Within DFT-r2SCAN, SrCaY2Au4Zn4 (No. 12) (-1.2% (001) biaxial strain) (remark: without LO-TO splitting) is found to have a maximum zone-center phonon frequency (no LO-TO splitting) of 192 cm⁻¹. Within DFT-r2SCAN, Ti3GeO8 (No. 47) is found to have an E_f of -2.93 eV per atom. Within DFT-r2SCAN, YPt (No. 63) is found to have a V/N of 22.1 Å³ per atom. Within DFT-r2SCAN, AlPd3 (No. 221) is found to have a calculated bandgap energy of 0.00 eV.